r2SCAN+D3(BJ)-ATM predicts that a (11-20)-oriented surface of CaScCu2Ga2 (space group P-3m1) (film thickness 4.3 Å) has a density of states within about 0.2 eV of the Fermi level of 0.520 states/eV per atom.
HISS gives Ta2Rh2GaAl (space group Amm2) a calculated band gap of 0.00 eV.
v2-sregTM predicts that the (11-20) surface of YCuP (space group P-6m2) (7.8 Å film) has a work function of 3.87 eV.
r²SCAN predicts that Ta4MoCr (space group P4/mmm) has a volume of 16.5 Å³/atom.
PBEsol gives a neutral vacant P site (site 6 of 6) in InAl3B2P6 (space group P3m1) (36-atom simulation cell, with respect to the elemental phases) a formation energy of 0.40 eV.
PBEsol predicts that a substitutional Ge impurity at the I site in KIO2F2 (space group Pca2_1) (site fraction 1/4) has a net spin moment of the cell of 1 μB and a largest spin moment on one atom of 0.231 μB.
PBEsol predicts that a (10-10)-oriented surface of Mg3Y2Au4 (space group P-3m1) (film thickness 12.3 Å) (remark: doubtful: the cell's symmetry or starting geometry may have kept it from a lower structure) has a density of states within about 0.2 eV of the Fermi level of 0.578 states/eV per atom.
HSE12 predicts that a (10-10)-oriented surface of Y3PtAl3Si2 (space group P-62m) (film thickness 17.8 Å) has a calculated band gap of 0.00 eV.